Calculated properties

At the HSE06 + spin-orbit coupling level, In2AlAsSe3 [Cm] shows a undoped Seebeck coefficient with scattering by density of states (900 K) of -735 μV/K. According to HSE06 + spin-orbit coupling, Mg2Ir5SiB2 [P4/mbm] has a undoped Seebeck coefficient with scattering by density of states (300 K) of 6 μV/K, a undoped Seebeck coefficient with scattering by density of states (600 K) of 11 μV/K and a undoped Seebeck coefficient with scattering by density of states (900 K) of 13 μV/K. At the r2SCAN + spin-orbit coupling level, InF2 [C2/c] shows a undoped Seebeck coefficient with scattering by density of states (900 K) of -718 μV/K. At the r2SCAN + spin-orbit coupling level, Zn2SnSiAs4 [I-42m] (remark: The undoped crystal's own electrons and holes change the coefficient by 10 μV/K or more up to 10¹⁹ per cm³ at 600 K and up to 10¹⁹ at 900 K, and the second set's often at heavier doping and lower temperature too. Those values, of which some even have their sign reversed, hang on the gap, and on giving electrons and holes the same relaxation time. r2SCAN usually makes a gap too narrow. HSE06 gives these bands a gap of 0.69 eV) shows a undoped Seebeck coefficient with scattering by density of states (300 K) of -224 μV/K, a undoped Seebeck coefficient with scattering by density of states (600 K) of -247 μV/K and a undoped Seebeck coefficient with scattering by density of states (900 K) of -199 μV/K. At the r2SCAN + spin-orbit coupling level, WMo3Te2Se6 [P3m1] (remark: The undoped crystal's own electrons and holes change the coefficient by 10 μV/K or more up to 10¹⁸ per cm³ at 600 K and up to 10²⁰ at 900 K, and the second set's often at heavier doping and lower temperature too. Those values, of which some even have their sign reversed, hang on the gap, and on giving electrons and holes the same relaxation time. r2SCAN usually makes a gap too narrow. HSE06 gives these bands a gap of 0.83 eV) shows a undoped Seebeck coefficient with scattering by density of states (300 K) of -399 μV/K, a undoped Seebeck coefficient with scattering by density of states (600 K) of -222 μV/K and a undoped Seebeck coefficient with scattering by density of states (900 K) of -144 μV/K. According to r2SCAN + spin-orbit coupling, InSiTe3 [C2/m] (remark: The undoped crystal's own electrons and holes change the coefficient by 10 μV/K or more up to 10¹⁸ per cm³ at 600 K and up to 10¹⁹ at 900 K, and the second set's often at heavier doping and lower temperature too. Those values, of which some even have their sign reversed, hang on the gap, and on giving electrons and holes the same relaxation time. r2SCAN usually makes a gap too narrow. HSE06 gives these bands a gap of 0.91 eV) has a undoped Seebeck coefficient with scattering by density of states (600 K) of 120 μV/K and a undoped Seebeck coefficient with scattering by density of states (900 K) of -36 μV/K. According to r2SCAN + spin-orbit coupling, Hg2ZnS3 [P3m1] (remark: The undoped crystal's own electrons and holes change the coefficient by 10 μV/K or more up to 10¹⁹ per cm³ at 600 K and up to 10¹⁹ at 900 K, and the second set's often at heavier doping and lower temperature too. Those values, of which some even have their sign reversed, hang on the gap, and on giving electrons and holes the same relaxation time. r2SCAN usually makes a gap too narrow. HSE06 gives these bands a gap of 0.97 eV) has a undoped Seebeck coefficient with scattering by density of states (300 K) of -537 μV/K, a undoped Seebeck coefficient with scattering by density of states (600 K) of -244 μV/K and a undoped Seebeck coefficient with scattering by density of states (900 K) of -158 μV/K. According to r2SCAN + spin-orbit coupling, Ba2TaO3N [Cmcm] has a undoped Seebeck coefficient with scattering by density of states (900 K) of -514 μV/K. At the HSE06 + spin-orbit coupling level, Ga4SnSb2Se [I-42m] shows a undoped Seebeck coefficient with scattering by density of states (300 K) of -966 μV/K, a undoped Seebeck coefficient with scattering by density of states (600 K) of -478 μV/K and a undoped Seebeck coefficient with scattering by density of states (900 K) of -324 μV/K. According to HSE06 + spin-orbit coupling, CuBeGaSe3 [Cm] has a undoped Seebeck coefficient with scattering by density of states (900 K) of -931 μV/K. According to r2SCAN + spin-orbit coupling, BiSb3Te3S3 [Cm] (remark: The undoped crystal's own electrons and holes change the coefficient by 10 μV/K or more up to 10¹⁸ per cm³ at 300 K, up to 10¹⁹ at 600 K and up to 10¹⁹ at 900 K, and the second set's often at heavier doping and lower temperature too. Those values, of which some even have their sign reversed, hang on the gap, and on giving electrons and holes the same relaxation time. r2SCAN usually makes a gap too narrow. HSE06 gives these bands a gap of 0.27 eV) has a undoped Seebeck coefficient with scattering by density of states (300 K) of -3 μV/K, a undoped Seebeck coefficient with scattering by density of states (600 K) of -7 μV/K and a undoped Seebeck coefficient with scattering by density of states (900 K) of -18 μV/K. At the r2SCAN + spin-orbit coupling level, SrAg6F8 [R-3] (remark: The undoped crystal's own electrons and holes change the coefficient by 10 μV/K or more up to 10¹⁸ per cm³ at 600 K and up to 10¹⁹ at 900 K, and the second set's often at heavier doping and lower temperature too. Those values, of which some even have their sign reversed, hang on the gap, and on giving electrons and holes the same relaxation time. r2SCAN usually makes a gap too narrow. HSE06 gives these bands a gap of 2.39 eV; The holes are so heavy that they may hop rather than move in bands, which the calculation assumes) shows a undoped Seebeck coefficient with scattering by density of states (900 K) of -581 μV/K. According to HSE06 + spin-orbit coupling, orthorhombic LaS2 has a undoped Seebeck coefficient with scattering by density of states (900 K) of -693 μV/K. At the r2SCAN + spin-orbit coupling level, LaAg3S3 [R-3] shows a undoped Seebeck coefficient with scattering by density of states (900 K) of -891 μV/K. According to r2SCAN + spin-orbit coupling, ordered PtSe0.5S1.5 [C2/m] (remark: The undoped crystal's own electrons and holes change the coefficient by 10 μV/K or more up to 10¹⁹ per cm³ at 900 K, and the second set's often at heavier doping and lower temperature too. Those values, of which some even have their sign reversed, hang on the gap, and on giving electrons and holes the same relaxation time. r2SCAN usually makes a gap too narrow. HSE06 gives these bands a gap of 1.45 eV) has a undoped Seebeck coefficient with scattering by density of states (600 K) of -690 μV/K and a undoped Seebeck coefficient with scattering by density of states (900 K) of -451 μV/K. At the r2SCAN + spin-orbit coupling level, Y3PO3 [C2/m] shows a undoped Seebeck coefficient with scattering by density of states (900 K) of 975 μV/K. According to HSE06 + spin-orbit coupling, ordered In0.5Ga0.5N [I-42d] has a undoped Seebeck coefficient with scattering by density of states (900 K) of -803 μV/K. According to HSE06 + spin-orbit coupling, CdZnSi2As4 [I-4] has a undoped Seebeck coefficient with scattering by density of states (900 K) of -816 μV/K. According to r2SCAN + spin-orbit coupling, cuprite-type Ag2O (remark: The undoped crystal's own electrons and holes change the coefficient by 10 μV/K or more up to 10¹⁹ per cm³ at 300 K, up to 10²⁰ at 600 K and up to 10²⁰ at 900 K, and the second set's often at heavier doping and lower temperature too. Those values, of which some even have their sign reversed, hang on the gap, and on giving electrons and holes the same relaxation time. r2SCAN usually makes a gap too narrow. HSE06 gives these bands a gap of 0.99 eV) has a undoped Seebeck coefficient with scattering by density of states (300 K) of -123 μV/K, a undoped Seebeck coefficient with scattering by density of states (600 K) of -147 μV/K and a undoped Seebeck coefficient with scattering by density of states (900 K) of -146 μV/K. According to HSE06 + spin-orbit coupling, Ga2SiSe [I-42d] has a undoped Seebeck coefficient with scattering by density of states (900 K) of -552 μV/K. According to HSE06 + spin-orbit coupling, AsTeSe [C2/m] has a undoped Seebeck coefficient with scattering by density of states (300 K) of 377 μV/K, a undoped Seebeck coefficient with scattering by density of states (600 K) of 243 μV/K and a undoped Seebeck coefficient with scattering by density of states (900 K) of 172 μV/K. At the r2SCAN + spin-orbit coupling level, BaCdPF [P4/nmm] shows a undoped Seebeck coefficient with scattering by density of states (900 K) of -764 μV/K. According to r2SCAN + spin-orbit coupling, PtGeSe3 [C2/m] (remark: The undoped crystal's own electrons and holes change the coefficient by 10 μV/K or more up to 10¹⁸ per cm³ at 900 K, and the second set's often at heavier doping and lower temperature too. Those values hang on the gap, and on giving electrons and holes the same relaxation time. r2SCAN usually makes a gap too narrow. HSE06 gives these bands a gap of 1.34 eV) has a undoped Seebeck coefficient with scattering by density of states (600 K) of -608 μV/K and a undoped Seebeck coefficient with scattering by density of states (900 K) of -418 μV/K. According to r2SCAN + spin-orbit coupling, Bi2ZnPdO6 [R3] (remark: The undoped crystal's own electrons and holes change the coefficient by 10 μV/K or more up to 10¹⁸ per cm³ at 600 K and up to 10¹⁹ at 900 K, and the second set's often at heavier doping and lower temperature too. Those values, of which some even have their sign reversed, hang on the gap, and on giving electrons and holes the same relaxation time. r2SCAN usually makes a gap too narrow. HSE06 gives these bands a gap of 1.74 eV) has a undoped Seebeck coefficient with scattering by density of states (600 K) of -770 μV/K and a undoped Seebeck coefficient with scattering by density of states (900 K) of -526 μV/K. According to r2SCAN + spin-orbit coupling, Ag2CdSiSe3S [Cm] (remark: The undoped crystal's own electrons and holes change the coefficient by 10 μV/K or more up to 10¹⁸ per cm³ at 900 K, and the second set's often at heavier doping and lower temperature too. Those values hang on the gap, and on giving electrons and holes the same relaxation time. r2SCAN usually makes a gap too narrow. HSE06 gives these bands a gap of 1.51 eV) has a undoped Seebeck coefficient with scattering by density of states (600 K) of -770 μV/K and a undoped Seebeck coefficient with scattering by density of states (900 K) of -506 μV/K. According to HSE06 + spin-orbit coupling, anti-Ruddlesden–Popper Ba4As2O [I4/mmm] has a undoped Seebeck coefficient with scattering by density of states (600 K) of -583 μV/K and a undoped Seebeck coefficient with scattering by density of states (900 K) of -509 μV/K. At the r2SCAN + spin-orbit coupling level, LaCuOSe [P4/nmm] shows a undoped Seebeck coefficient with scattering by density of states (900 K) of -756 μV/K. At the r2SCAN + spin-orbit coupling level, Cu2MgSiSe2S2 [Fmm2] shows a undoped Seebeck coefficient with scattering by density of states (900 K) of -903 μV/K. At the r2SCAN + spin-orbit coupling level, Ba2Ca2BiSbO [I4mm] (remark: The undoped crystal's own electrons and holes change the coefficient by 10 μV/K or more up to 10¹⁹ per cm³ at 600 K and up to 10¹⁹ at 900 K, and the second set's often at heavier doping and lower temperature too. Those values hang on the gap, and on giving electrons and holes the same relaxation time. r2SCAN usually makes a gap too narrow. HSE06 gives these bands a gap of 0.39 eV) shows a undoped Seebeck coefficient with scattering by density of states (300 K) of -148 μV/K, a undoped Seebeck coefficient with scattering by density of states (600 K) of -93 μV/K and a undoped Seebeck coefficient with scattering by density of states (900 K) of -63 μV/K. According to HSE06 + spin-orbit coupling, RhAs2 [P21/c] has a undoped Seebeck coefficient with scattering by density of states (600 K) of 402 μV/K and a undoped Seebeck coefficient with scattering by density of states (900 K) of 301 μV/K. According to HSE06 + spin-orbit coupling, Tl2Au2P2Se6 [C2/m] has a undoped Seebeck coefficient with scattering by density of states (900 K) of -772 μV/K. At the r2SCAN + spin-orbit coupling level, ordered Mg0.5Hg0.5S [P3m1] (remark: The undoped crystal's own electrons and holes change the coefficient by 10 μV/K or more up to 10¹⁸ per cm³ at 900 K, and the second set's often at heavier doping and lower temperature too. Those values hang on the gap, and on giving electrons and holes the same relaxation time. r2SCAN usually makes a gap too narrow. HSE06 gives these bands a gap of 1.72 eV) shows a undoped Seebeck coefficient with scattering by density of states (600 K) of -933 μV/K and a undoped Seebeck coefficient with scattering by density of states (900 K) of -616 μV/K.